Computed values

ordered Ga0.5Al0.5Sb (space group #115), P-4m2-ordered, unlike-pair fraction 67%; r²SCAN; atomic volume 29.2 Å^3/atom